| Formula | Space group | Case | Functional | Remark | Result |
|---|---|---|---|---|---|
| orthorhombic SnGaAg | Fmmm, No. 69 | - | LDA | - | density of states within about 0.2 eV of the Fermi level 0.396 states/eV per atom |
| hexagonal RhHfP | P$\bar{6}$2m, No. 189 | - | PBEsol | - | density of states within about 0.2 eV of the Fermi level 0.400 states/eV per atom; shear modulus (Hill average) 97.00 GPa; Young's modulus (Hill average) 253.7 GPa; elastic constant C11 343.7 GPa; elastic constant C12 155.3 GPa; elastic constant C13 163.9 GPa |
| Ti3Pt4 | I4/mmm | - | HSE06 | - | density of states within about 0.2 eV of the Fermi level 0.493 states/eV per atom |
| cubic ordered Sr$_{0.5}$Ca$_{0.5}$Cd | Fm$\bar{3}$m, No. 225 | - | r²SCAN | - | density of states within about 0.2 eV of the Fermi level 0.655 states/eV per atom; mean Fermi velocity 6.750 10⁵ m/s; Drude plasma energy (mean over directions) 5.435 eV; resistivity times mean free path, ρλ (mean over directions) 12.71 10⁻¹⁶ Ω m² |
| hexagonal RuHfP | - | - | r²SCAN | doubtful: the average over energy may be far from the value at the Fermi level itself, and can even change the other way | density of states within about 0.2 eV of the Fermi level 0.574 states/eV per atom |
| tetragonal Y$_2$S | P4/nmm, No. 129 | at the lattice parameters of Sc$_2$S | r²SCAN | - | density of states within about 0.2 eV of the Fermi level 0.550 states/eV per atom; Drude plasma energy (mean over directions) 3.269 eV; Drude plasma energy (in the basal plane) 3.453 eV; Drude plasma energy (along c) 2.867 eV; resistivity times mean free path, ρλ (mean over directions) 22.24 10⁻¹⁶ Ω m²; resistivity times mean free path, ρλ (in the basal plane) 20.30 10⁻¹⁶ Ω m² |
| cubic GaCuRhTi | F$\bar{4}$3m, No. 216 | -2.4% (111) biaxial strain | r2SCAN+rVV10 | - | density of states within about 0.2 eV of the Fermi level 0.728 states/eV per atom; mean Fermi velocity 3.055 10⁵ m/s; energy relative to the unstrained cell 15.62 meV/atom; mean in-plane stress, positive in tension -7.715 GPa |
| orthorhombic Pt$_2$Nb | Immm, No. 71 | - | WC | - | density of states within about 0.2 eV of the Fermi level 0.547 states/eV per atom; mean Fermi velocity 6.152 10⁵ m/s |
| trigonal WTaSiC$_3$ | P3m1, No. 156 | - | TM | - | density of states within about 0.2 eV of the Fermi level 0.385 states/eV per atom |
| CaIn2Ga2 | P-3m1 | - | OFR2 | - | density of states within about 0.2 eV of the Fermi level 0.345 states/eV per atom |
| tetragonal GaSb$_4$P$_2$As$_3$ | I$\bar{4}$m2, No. 119 | - | AM05 | - | density of states within about 0.2 eV of the Fermi level 0.340 states/eV per atom |
| trigonal Ni$_2$LaSrSb$_2$ | P$\bar{3}$m1, No. 164 | - | r²SCAN | - | density of states within about 0.2 eV of the Fermi level 0.517 states/eV per atom |